First-principles data

## hexagonal SnV4SiC2 in #187
DFT-r2SCAN results
unscreened Drude plasma energy: 3.43 eV
minimum unscreened plasma energy over polarizations: 2.20 eV
lowest plasmon excitation energy: 17.71 eV
solar energy absorption of an opaque layer: 45 %
light transmittance τ_v of a 10 nm layer: 26 %
hyperbolic bandwidth: 0.00 eV

## Mn2Ni9Al in P4/mmm
DFT-r2SCAN results
unscreened Drude plasma energy: 4.91 eV
minimum unscreened plasma energy over polarizations: 4.78 eV
lowest plasmon excitation energy: 11.91 eV
localised surface plasmon Q factor (−ε_1/ε_2) for 633 nm light: 0.04
solar energy absorption of an opaque layer: 37 %
light transmittance τ_v of a 10 nm layer: 16 %

## Ti4Ga3 in P6/mmm
DFT-r2SCAN results
unscreened Drude plasma energy: 3.78 eV
minimum unscreened plasma energy over polarizations: 3.05 eV
lowest plasmon excitation energy: 17.25 eV
localised surface plasmon Q factor (−ε_1/ε_2) for 633 nm light: 0.13
solar energy absorption of an opaque layer: 41 %
light transmittance τ_v of a 10 nm layer: 24 %

## Ti3InAl2 in P4/mmm
DFT-r2SCAN results
unscreened Drude plasma energy: 4.24 eV
minimum unscreened plasma energy over polarizations: 2.41 eV
lowest plasmon excitation energy: 15.71 eV
solar energy absorption of an opaque layer: 45 %
light transmittance τ_v of a 10 nm layer: 27 %
hyperbolic bandwidth: 0.00 eV

## CaScRh4 in F-43m
DFT-r2SCAN results
unscreened Drude plasma energy: 4.66 eV
lowest plasmon excitation energy: 9.91 eV
localised surface plasmon Q factor (−ε_1/ε_2) for 633 nm light: 0.61
solar energy absorption of an opaque layer: 31 %
light transmittance τ_v of a 10 nm layer: 17 %
mean ε2 over 800–2500 nm (interband only, no Drude term): 55

## C14 Laves phase Ru2Sm
DFT-r2SCAN results
unscreened Drude plasma energy: 3.69 eV
lowest plasmon excitation energy: 10.37 eV
localised surface plasmon Q factor (−ε_1/ε_2) for 633 nm light: 0.17
solar energy absorption of an opaque layer: 34 %
light transmittance τ_v of a 10 nm layer: 14 %
hyperbolic bandwidth: 0.00 eV

## κ-carbide AlCo3C
DFT-r2SCAN results
unscreened Drude plasma energy: 3.82 eV
lowest plasmon excitation energy: 17.13 eV
solar energy absorption of an opaque layer: 51 %
light transmittance τ_v of a 10 nm layer: 25 %
mean ε2 over 800–2500 nm (interband only, no Drude term): 17

## Mg2NiIn2 in I41/amd
DFT-r2SCAN results
unscreened Drude plasma energy: 6.78 eV
lowest plasmon excitation energy: 11.71 eV
localised surface plasmon Q factor (−ε_1/ε_2) for 633 nm light: 0.63
solar energy absorption of an opaque layer: 25 %
light transmittance τ_v of a 10 nm layer: 22 %
hyperbolic bandwidth: 0.00 eV

## tetragonal Ga4Au3AgCa2 in #115
DFT-r2SCAN results
unscreened Drude plasma energy: 5.42 eV
minimum unscreened plasma energy over polarizations: 3.57 eV
lowest plasmon excitation energy: 11.32 eV
localised surface plasmon Q factor (−ε_1/ε_2) for 633 nm light: 0.68
solar energy absorption of an opaque layer: 28 %
light transmittance τ_v of a 10 nm layer: 29 %

## tetragonal RhMgGe4 in #140
DFT-r2SCAN results
unscreened Drude plasma energy: 3.84 eV
minimum unscreened plasma energy over polarizations: 3.12 eV
lowest plasmon excitation energy: 17.58 eV
solar energy absorption of an opaque layer: 40 %
light transmittance τ_v of a 10 nm layer: 19 %
hyperbolic bandwidth: 0.00 eV

## Pd3Se2 in Cmcm
DFT-r2SCAN results
unscreened Drude plasma energy: 4.62 eV
minimum unscreened plasma energy over polarizations: 3.10 eV
lowest plasmon excitation energy: 17.33 eV
localised surface plasmon Q factor (−ε_1/ε_2) for 633 nm light: 0.86
solar energy absorption of an opaque layer: 34 %
light transmittance τ_v of a 10 nm layer: 37 %

## monoclinic In3BaGe2 in #12
DFT-r2SCAN results
unscreened Drude plasma energy: 2.85 eV
minimum unscreened plasma energy over polarizations: 2.51 eV
lowest plasmon excitation energy: 11.38 eV
solar energy absorption of an opaque layer: 40 %
light transmittance τ_v of a 10 nm layer: 15 %
hyperbolic bandwidth: 0.00 eV

## NiPt3B2 in Pm
DFT-r2SCAN results
unscreened Drude plasma energy: 5.24 eV
minimum unscreened plasma energy over polarizations: 4.43 eV
lowest plasmon excitation energy: 23.05 eV
solar energy absorption of an opaque layer: 47 %
light transmittance τ_v of a 10 nm layer: 28 %
hyperbolic bandwidth: 0.00 eV

## monoclinic AlGa2Cu6 in #12
DFT-r2SCAN results
unscreened Drude plasma energy: 7.70 eV
minimum unscreened plasma energy over polarizations: 7.46 eV
lowest plasmon excitation energy: 15.41 eV
localised surface plasmon Q factor (−ε_1/ε_2) for 633 nm light: 0.79
solar energy absorption of an opaque layer: 25 %
light transmittance τ_v of a 10 nm layer: 26 %

## cubic FeMoVNb in #216
DFT-r2SCAN results
unscreened Drude plasma energy: 4.91 eV
lowest plasmon excitation energy: 10.40 eV
localised surface plasmon Q factor (−ε_1/ε_2) for 633 nm light: 0.01
solar energy absorption of an opaque layer: 36 %
light transmittance τ_v of a 10 nm layer: 15 %
mean ε2 over 800–2500 nm (interband only, no Drude term): 54

## rhombohedral Zn7Ta6 in #166
DFT-r2SCAN results
unscreened Drude plasma energy: 2.46 eV
minimum unscreened plasma energy over polarizations: 2.14 eV
lowest plasmon excitation energy: 18.36 eV
localised surface plasmon Q factor (−ε_1/ε_2) for 633 nm light: 0.04
solar energy absorption of an opaque layer: 42 %
light transmittance τ_v of a 10 nm layer: 23 %

## cubic IrCr4W in #216
DFT-r2SCAN results
unscreened Drude plasma energy: 3.69 eV
minimum unscreened plasma energy over polarizations: 3.59 eV
lowest plasmon excitation energy: 12.82 eV
localised surface plasmon Q factor (−ε_1/ε_2) for 633 nm light: 0.14
solar energy absorption of an opaque layer: 33 %
light transmittance τ_v of a 10 nm layer: 10 %

## rhombohedral Ni3MnZrSc in #160
DFT-r2SCAN results
unscreened Drude plasma energy: 3.59 eV
minimum unscreened plasma energy over polarizations: 3.40 eV
lowest plasmon excitation energy: 14.97 eV
localised surface plasmon Q factor (−ε_1/ε_2) for 633 nm light: 0.14
solar energy absorption of an opaque layer: 39 %
light transmittance τ_v of a 10 nm layer: 20 %

## tetragonal CuNiBaAs2 in #119
DFT-r2SCAN results
unscreened Drude plasma energy: 4.21 eV
minimum unscreened plasma energy over polarizations: 2.76 eV
lowest plasmon excitation energy: 13.08 eV
solar energy absorption of an opaque layer: 49 %
light transmittance τ_v of a 10 nm layer: 56 %
hyperbolic bandwidth: 0.00 eV

## tetragonal Ba2SbAs2 in #127
r²SCAN+rVV10 results
unscreened Drude plasma energy: 2.55 eV
minimum unscreened plasma energy over polarizations: 2.22 eV
lowest plasmon excitation energy: 11.36 eV
solar energy absorption of an opaque layer: 55 %
light transmittance τ_v of a 10 nm layer: 34 %
hyperbolic bandwidth: 0.00 eV

## filled skutterudite Co4LaP12
DFT-r2SCAN results
unscreened Drude plasma energy: 2.51 eV
solar energy absorption of an opaque layer: 54 %
light transmittance τ_v of a 10 nm layer: 27 %
mean ε2 over 800–2500 nm (interband only, no Drude term): 22

## orthorhombic SnZn5La2 in #63
DFT-r2SCAN results
unscreened Drude plasma energy: 2.74 eV
minimum unscreened plasma energy over polarizations: 1.97 eV
lowest plasmon excitation energy: 12.70 eV
solar energy absorption of an opaque layer: 43 %
light transmittance τ_v of a 10 nm layer: 21 %
hyperbolic bandwidth: 0.00 eV

## HfTi3As4 in P3m1
DFT-r2SCAN results
unscreened Drude plasma energy: 2.54 eV
minimum unscreened plasma energy over polarizations: 1.93 eV
lowest plasmon excitation energy: 19.34 eV
solar energy absorption of an opaque layer: 47 %
light transmittance τ_v of a 10 nm layer: 31 %
hyperbolic bandwidth: 0.00 eV

## LaMoN3 in P4mm
DFT-r2SCAN results
unscreened Drude plasma energy: 1.65 eV
minimum unscreened plasma energy over polarizations: 0.26 eV
lowest plasmon excitation energy: 12.75 eV
solar energy absorption of an opaque layer: 67 %
light transmittance τ_v of a 10 nm layer: 52 %
hyperbolic bandwidth: 0.01 eV

## hexagonal lanthanum monoxide in #176
r²SCAN+rVV10 results
unscreened Drude plasma energy: 1.53 eV
minimum unscreened plasma energy over polarizations: 1.12 eV
lowest plasmon excitation energy: 12.75 eV
localised surface plasmon Q factor (−ε_1/ε_2) for 633 nm light: 0.45
solar energy absorption of an opaque layer: 60 %
light transmittance τ_v of a 10 nm layer: 62 %

## hexagonal AlCu3Mg2 in #194
DFT-r2SCAN results
unscreened Drude plasma energy: 5.53 eV
minimum unscreened plasma energy over polarizations: 5.04 eV
lowest plasmon excitation energy: 13.13 eV
localised surface plasmon Q factor (−ε_1/ε_2) for 633 nm light: 0.27
solar energy absorption of an opaque layer: 28 %
light transmittance τ_v of a 10 nm layer: 17 %

## monoclinic In3Zn2Ba3 in #12
DFT-r2SCAN results
unscreened Drude plasma energy: 3.06 eV
minimum unscreened plasma energy over polarizations: 2.02 eV
lowest plasmon excitation energy: 9.37 eV
localised surface plasmon Q factor (−ε_1/ε_2) for 633 nm light: 0.46
solar energy absorption of an opaque layer: 42 %
light transmittance τ_v of a 10 nm layer: 37 %

## tetragonal Pt12ZrY3 in #123
DFT-r2SCAN results
unscreened Drude plasma energy: 4.11 eV
minimum unscreened plasma energy over polarizations: 3.92 eV
lowest plasmon excitation energy: 12.94 eV
solar energy absorption of an opaque layer: 45 %
light transmittance τ_v of a 10 nm layer: 10 %
hyperbolic bandwidth: 0.00 eV

## hexagonal In4Mg6La in #187
DFT-r2SCAN results
unscreened Drude plasma energy: 3.56 eV
lowest plasmon excitation energy: 11.30 eV
localised surface plasmon Q factor (−ε_1/ε_2) for 633 nm light: 0.40
solar energy absorption of an opaque layer: 31 %
light transmittance τ_v of a 10 nm layer: 16 %
hyperbolic bandwidth: 0.00 eV

## hexagonal InCoLa3 in #194
DFT-r2SCAN results
unscreened Drude plasma energy: 2.76 eV
minimum unscreened plasma energy over polarizations: 2.29 eV
lowest plasmon excitation energy: 10.45 eV
localised surface plasmon Q factor (−ε_1/ε_2) for 633 nm light: 0.21
solar energy absorption of an opaque layer: 40 %
light transmittance τ_v of a 10 nm layer: 25 %

## hexagonal Al2InAu2 in #194
DFT-r2SCAN results
unscreened Drude plasma energy: 6.48 eV
minimum unscreened plasma energy over polarizations: 5.50 eV
lowest plasmon excitation energy: 8.98 eV
localised surface plasmon Q factor (−ε_1/ε_2) for 633 nm light: 0.34
solar energy absorption of an opaque layer: 28 %
light transmittance τ_v of a 10 nm layer: 24 %

## monoclinic Ga5Zn4Mg in #12
DFT-r2SCAN results
unscreened Drude plasma energy: 5.42 eV
minimum unscreened plasma energy over polarizations: 4.67 eV
lowest plasmon excitation energy: 13.23 eV
localised surface plasmon Q factor (−ε_1/ε_2) for 633 nm light: 0.51
solar energy absorption of an opaque layer: 25 %
light transmittance τ_v of a 10 nm layer: 9 %